Calculated properties

CSe2 (No. 64), at a pressure of 3 GPa / r²SCAN+rVV10 / volume 23.1 Å³ per atom